Computed values

With OFR2, we obtain for As2 Ga1 In5 Sb4 [#6] (uniaxial [010] strain of +1%, laterally clamped) a theoretical band gap of 0.00 eV.